Within DFT-LDA, Vac_Cd (q = 0) in ordered Cd0.5Hg0.5I2 in No. 115 (24-atom simulation cell, with respect to the elemental phases) (remark: doubtful: it includes the strain energy of another functional's geometry) is found to have a defect formation energy of 3.05 eV.

Within r2SCAN+D3(BJ), Al3P2As in No. 119 is found to have a calculated band gap of 1.86 eV.

The (001) facet of titanium chromium silicide TiCr2Si6 in No. 21 (thickness t = 19.0 Å) was studied in MACE-MPA-0 (machine-learned potential), where its surface energy equals 1.92 J/m².

Within AM05, the (11-20) facet of Ge3SSeTe in No. 156 (thickness t = 4.0 Å) is found to have an ionization potential of 4.89 eV.

Within DFT (PBE), ordered Ba0.5Sr0.5ZrO3 in No. 225 is found to have a volume of 14.9 Å³ per atom.

Within DFT (PBE), α-Sr is found to have a Poisson's ratio (Hill average) of 0.282, a longitudinal speed of sound in a polycrystal of 2.752 km/s, a transverse speed of sound in a polycrystal of 1.515 km/s and an elastic Debye temperature of 132.4 K. When it is measured, the Poisson's ratio is 0.284, the longitudinal speed of sound is 2780 m/s (α (Cu type, fcc)), the transverse speed of sound is 1.45 km/s and the Debye temperature is 147 K (0 K, calorimetric).

Vac_S (q = 0) (3-fold site) in indium aluminum sulfide InAlS3 in No. 194 (supercell of 30 atoms) was studied in DFT (PBEsol), where its mean outward shift of the defect site's first shell of neighbours equals 0.011 Å and its largest shift of a host atom equals 0.580 Å.

Within r2SCAN+rVV10, the (111) facet of L12 GaFe3 (thickness t = 4.2 Å) (remark: doubtful: it includes the strain energy of another functional's geometry) is found to have a surface energy of 2.21 J/m².

A sheet of platinum telluride PtTe in No. 166 (1L) was studied in DFT-LDA (remark: doubtful: it includes the strain energy of another functional's geometry), where its energy of formation equals -0.19 eV per atom.

Within DFT (PBEsol), the (11-20) facet of ordered Ga0.5Al0.5As0.5Sb0.5 in No. 156 (thickness t = 8.4 Å) is found to have a surface energy of 0.50 J/m².

Within DFT (PBEsol), the (11-20) facet of ordered In0.2Ga0.6Al0.2P in No. 160 (thickness t = 7.8 Å) is found to have a calculated smallest direct gap of 1.546 eV.

Within hybrid DFT (HSE06), a sheet of 2H-WSSe (1L) (remark: doubtful) is found to have an electron affinity of 3.99 eV.

Within DFT (PBE), P_C (site 5 of 5) in hafnium niobium carbide Hf5Nb3C8 in No. 123 (doped with 12.5% phosphorus) is found to have a density of states within about 0.4 eV of the Fermi level of 0.274 states/eV per atom.

Within DFT-LDA, a sheet of SnTiS2Se2 in No. 6 (2 layers thick) is found to have a density of states within about 0.2 eV of the Fermi level of 0.205 states/eV per atom.

Pb2Si2Ge3C in No. 42 was studied in DFT (PBE) (remark: doubtful: it includes the strain energy of another functional's geometry), where its energy of formation equals 0.43 eV per atom.

Li_i (q = 0) in sodium iron fluoride NaFeF3 in No. 63 (supercell of 30 atoms) was studied in DFT (PBE), where its largest shift of a host atom equals 0.191 Å.